Calculations on Ba3Ca3Cr2N8 in P212121 with r2SCAN meta-GGA yield an avg. Bader charge (Ba) of 1.41 e, an avg. Bader charge (Ca) of 1.49 e, an avg. Bader charge (Cr) of 1.74 e and an avg. Bader charge (N) of -1.52 e.
With r2SCAN meta-GGA, we obtain for CaS2 in I4/mcm an avg. Bader charge (Ca) of 1.52 e and an avg. Bader charge (S) of -0.76 e.
Calculations on Cu₄GdTl in F-43m with r2SCAN meta-GGA yield an avg. Bader charge (Gd) of 1.51 e, an avg. Bader charge (Cu) of -0.27 e and an avg. Bader charge (Tl) of -0.43 e.
Calculations on C18H11ClN3O4Re in P-1 with r²SCAN+rVV10 yield an avg. Bader charge (Re) of 1.52 e, an avg. Bader charge (C) of 0.35 e, an avg. Bader charge (O) of -1.20 e, an avg. Bader charge (N) of -1.31 e, an avg. Bader charge (H) of 0.14 e and an avg. Bader charge (Cl) of -0.67 e.
Calculations on Re₆S₁₁Sr₂ in R-3c with r2SCAN meta-GGA yield an avg. Bader charge (Sr) of 1.60 e, an avg. Bader charge (Re) of 0.99 e and an avg. Bader charge (S) of -0.83 e.
With r²SCAN+rVV10, we obtain for Br₆CsRb₃Tl₂ in C2/m an avg. Bader charge (Cs) of 0.82 e, an avg. Bader charge (Rb) of 0.84 e, an avg. Bader charge (Tl) of 0.68 e and an avg. Bader charge (Br) of -0.78 e.
Calculations on C12H14CdN4O6 in P-1 with r²SCAN+rVV10 yield an avg. Bader charge (Cd) of 1.38 e, an avg. Bader charge (C) of 0.66 e, an avg. Bader charge (O) of -1.26 e, an avg. Bader charge (N) of -1.30 e and an avg. Bader charge (H) of 0.25 e.
Calculations on In₂Pt₉W in P4/mmm with r2SCAN meta-GGA yield an avg. Bader charge (W) of 1.46 e, an avg. Bader charge (Pt) of -0.41 e and an avg. Bader charge (In) of 1.11 e.
Calculations on Cu2Al2TeS3 in C2 with r2SCAN meta-GGA yield an avg. Bader charge (Cu) of 0.46 e, an avg. Bader charge (Al) of 2.26 e, an avg. Bader charge (Te) of -1.14 e and an avg. Bader charge (S) of -1.43 e.
Calculations on Cl₆MgPbRb₂ in Fm-3m with r²SCAN+rVV10 yield an avg. Bader charge (Rb) of 0.90 e, an avg. Bader charge (Pb) of 1.34 e, an avg. Bader charge (Mg) of 1.74 e and an avg. Bader charge (Cl) of -0.81 e.
Calculations on La₈Sb₃Si₃ in C2 with r²SCAN+rVV10 yield an avg. Bader charge (La) of 1.34 e, an avg. Bader charge (Si) of -1.90 e and an avg. Bader charge (Sb) of -1.68 e.
Calculations on I₃La₃N₂ in Cmcm with r²SCAN+rVV10 yield an avg. Bader charge (La) of 1.84 e, an avg. Bader charge (N) of -1.69 e and an avg. Bader charge (I) of -0.71 e.
With r2SCAN meta-GGA, we obtain for KLiS₄Sb₂ in Cmcm an avg. Bader charge (K) of 0.83 e, an avg. Bader charge (Li) of 0.87 e, an avg. Bader charge (Sb) of 1.28 e and an avg. Bader charge (S) of -1.07 e.
With r2SCAN meta-GGA, we obtain for Ba₄CuRh₃ in Pmm2 an avg. Bader charge (Ba) of 1.08 e, an avg. Bader charge (Rh) of -1.20 e and an avg. Bader charge (Cu) of -0.71 e.
With r2SCAN meta-GGA, we obtain for EuSnF7 in P21 an avg. Bader charge (Eu) of 2.39 e, an avg. Bader charge (Sn) of 2.88 e and an avg. Bader charge (F) of -0.75 e.
Calculations on ScZr12Al3 in P4/mmm with r2SCAN meta-GGA yield an avg. Bader charge (Sc) of 1.18 e, an avg. Bader charge (Zr) of 0.22 e and an avg. Bader charge (Al) of -1.27 e.
Calculations on MnNiRhSn in I-4m2 with r2SCAN meta-GGA yield an avg. Bader charge (Mn) of 0.76 e, an avg. Bader charge (Ni) of -0.26 e, an avg. Bader charge (Rh) of -0.93 e and an avg. Bader charge (Sn) of 0.43 e.
Calculations on AgNbO₆W in P-31c with r2SCAN meta-GGA yield an avg. Bader charge (Ag) of 0.84 e, an avg. Bader charge (Nb) of 2.85 e, an avg. Bader charge (W) of 3.10 e and an avg. Bader charge (O) of -1.13 e.
With r2SCAN meta-GGA, we obtain for Sc₃Si in P4₂/n an avg. Bader charge (Sc) of 0.89 e and an avg. Bader charge (Si) of -2.67 e.
Calculations on Pr2Co6Al19 in C2/m with r2SCAN meta-GGA yield an avg. Bader charge (Pr) of 1.17 e, an avg. Bader charge (Co) of -4.21 e and an avg. Bader charge (Al) of 1.21 e.
Calculations on Cs2KGdCl6 in Fm-3m with r²SCAN+rVV10 yield an avg. Bader charge (Cs) of 0.90 e, an avg. Bader charge (K) of 0.84 e, an avg. Bader charge (Gd) of 2.09 e and an avg. Bader charge (Cl) of -0.79 e.
With r²SCAN+U+rVV10, we obtain for Cl₈Fe₂Mg in C2/m an avg. Bader charge (Mg) of 1.74 e, an avg. Bader charge (Fe) of 1.60 e and an avg. Bader charge (Cl) of -0.62 e.
With r2SCAN meta-GGA, we obtain for In₂Sc₉Zr in P4/mmm an avg. Bader charge (Sc) of 0.83 e, an avg. Bader charge (Zr) of -2.43 e and an avg. Bader charge (In) of -2.36 e.
With r2SCAN meta-GGA, we obtain for AuCu₁₄Zn in Amm2 an avg. Bader charge (Cu) of 0.02 e, an avg. Bader charge (Au) of -0.65 e and an avg. Bader charge (Zn) of 0.35 e.
Calculations on Mn in R3c with r2SCAN meta-GGA yield an avg. Bader charge (Mn) of 0.00 e.
With r2SCAN meta-GGA, we obtain for InPd₅Y₂ in I4mm an avg. Bader charge (Y) of 1.73 e, an avg. Bader charge (Pd) of -0.74 e and an avg. Bader charge (In) of 0.25 e.
With r²SCAN+rVV10, we obtain for IrRhSr₂ in Cm an avg. Bader charge (Sr) of 1.02 e, an avg. Bader charge (Rh) of -0.84 e and an avg. Bader charge (Ir) of -1.19 e.
With r2SCAN meta-GGA, we obtain for Au₅Ca₄Cu₂ in P2/m an avg. Bader charge (Ca) of 1.43 e, an avg. Bader charge (Cu) of -0.49 e and an avg. Bader charge (Au) of -0.95 e.
Calculations on C₁₂H₁₈O₄ in Cc with r²SCAN+rVV10 yield an avg. Bader charge (C) of 0.24 e, an avg. Bader charge (H) of 0.10 e and an avg. Bader charge (O) of -1.15 e.
With r2SCAN meta-GGA, we obtain for Al₃CrLa₂ in R-3m an avg. Bader charge (La) of 1.09 e, an avg. Bader charge (Cr) of -0.20 e and an avg. Bader charge (Al) of -0.66 e.
Calculations on La₃Ni₃Ru in C2/m with r2SCAN meta-GGA yield an avg. Bader charge (La) of 1.25 e, an avg. Bader charge (Ni) of -0.90 e and an avg. Bader charge (Ru) of -1.06 e.
Calculations on Au₄CuO₂Rb₇ in Immm with r2SCAN meta-GGA yield an avg. Bader charge (Rb) of 0.78 e, an avg. Bader charge (Cu) of 0.38 e, an avg. Bader charge (Au) of -0.80 e and an avg. Bader charge (O) of -1.33 e.